Computed values

Within DFT-r2SCAN, AlP in F-43m (under (111)[11-2] shear, all other stress components relaxed) is found to have a bond distance r_Al–P (bond with the largest elongation, shear strain 17.5%) of 2.388 Å, a bond distance r_Al–P (bond with the largest elongation, shear strain 21%) of 2.395 Å, a bond distance r_Al–P (bond with the largest elongation, shear strain 24.5%) of 2.402 Å, a bond distance r_Al–P (bond with the largest elongation, shear strain 28%) of 2.411 Å, a bond distance r_Al–P (bond with the largest elongation, shear strain 31.5%) of 2.420 Å and a bond distance r_Al–P (bond with the largest elongation, shear strain 35%) of 2.430 Å.